Calculated properties

Fe<sub>4</sub>Ni<sub>15</sub>Ir [P4/mmm, No. 123] by r²SCAN → nearest-neighbour Fe–Ni distance 2.48 Å, shortest Ni–Ni distance 2.48 Å, nearest-neighbour Ni–Ir distance 2.50 Å
La<sub>2</sub>RhAg [R-3m, No. 166] by r²SCAN → ρ × λ (worst axis) 36.0 ×10⁻¹⁶ Ω m²
Yb<sub>4</sub>Os<sub>7</sub>Ge<sub>6</sub> [Im-3m, No. 229] by r²SCAN (remark: metallic, and in good metals electrons carry most of the heat) → Pugh ratio (K/G) 1.86, longitudinal sound velocity 4.60 km s⁻¹, shear sound velocity 2.58 km s⁻¹, average sound velocity 2.87 km s⁻¹, T<sub>D</sub> 334 K, minimum lattice thermal conductivity 0.83 W/(m·K)
La<sub>8</sub>AsSe<sub>4</sub>S<sub>3</sub> [R-3m, No. 166] by r2SCAN+rVV10 → average La Bader charge 1.57 e, average As Bader charge -1.84 e, average Se Bader charge -1.47 e, average S Bader charge -1.61 e
Na<sub>2</sub>CaCeBr<sub>8</sub> [P2/m, No. 10] by r2SCAN+rVV10 shifted to the HSE06 gap → refractive index at 589 nm at 36° to the c axis 2.12, refractive index n along [010] at λ = 589 nm 2.25, RI at 589 nm (vibration direction 33° from a) 2.45
Au<sub>2</sub>SiTe<sub>4</sub> [I-42m, No. 121] by r2SCAN+rVV10 → nearest-neighbour Si–Te distance 2.54 Å, nearest-neighbour Au–Te distance 2.69 Å
Y<sub>6</sub>Sb<sub>3</sub>PSe<sub>2</sub> [C2/m, No. 12] by r2SCAN+rVV10 → density of electronic states at ε<sub>F</sub> 0.30 per eV per atom
Pd<sub>3</sub>Pt<sub>3</sub>Ge<sub>2</sub> [Pmmm, No. 47] by r²SCAN → CIELAB lightness L* 84, CIELAB a* 0.00, b* -1, chroma C* 1
Hf2Rh3In [P4/mmm] by r²SCAN → ⟨ε<sub>2</sub>^inter⟩ (800–2500 nm) 21
CeNiUO6 [P-31c] by r2SCAN+U shifted to the HSE06 gap → photon energy hν at the 1 per micron onset of direct absorption 3.12 eV, calculated excess of the optical onset over the energy gap 0.11 eV, photon energy hν at the 10 per micron onset of direct absorption 3.19 eV, α at 589 nm (direct transitions only) 0.00 per μm, photovoltaic efficiency limit of a 0.5 μm film from direct optical transitions 3.5 %
LaY<sub>2</sub>Cu<sub>2</sub> [P4/mbm, No. 127] by r²SCAN → La 5d contribution to N(E<sub>F</sub>) in states per eV per La atom 1.84, La 4f contribution to N(E<sub>F</sub>) in states per eV per La atom 0.18, Y 4d contribution to N(E<sub>F</sub>) in states per eV per Y atom 1.36, Cu 3d contribution to N(E<sub>F</sub>) in states per eV per Cu atom 0.12
ScAl<sub>2</sub>Ge [I4/mmm, No. 139] by r²SCAN → absolute value of eQV_zz/h at the aluminum nucleus 0.971 MHz, frequency of the uppermost Al NQR line 0.291 MHz, germanium electric field gradient (V<sub>zz</sub>) 16.9 ×10²¹ V/m², Ge-site field-gradient asymmetry parameter 0.00, absolute value of eQV_zz/h at the germanium nucleus 80.2 MHz, frequency of the uppermost Ge NQR line 13.4 MHz
Y<sub>2</sub>SeF<sub>4</sub> [R-3m, No. 166] by r²SCAN → shear modulus 49.7 GPa, Young modulus 131 GPa, Poisson's ratio (μ) 0.31, mass density 5.52 g/cm^3, bulk modulus −V(∂P/∂V) 115 GPa, A<sub>U</sub> 0.90
VC10N2H8F3 [I222] by r2SCAN+rVV10 → m<sub>e</sub>* 12.00 m₀
Ca<sub>2</sub>MgPuO<sub>6</sub> [P2<sub>1</sub>/c, No. 14] by r2SCAN+U → nearest-neighbour Pu–O distance 2.05 Å, nearest-neighbour Mg–O distance 2.10 Å, nearest-neighbour Ca–O distance 2.33 Å
TiIr<sub>4</sub>Zn<sub>2</sub>Ga [P4/mmm, No. 123] by r²SCAN → ⟨ε<sub>2</sub>^inter⟩ (800–2500 nm) 15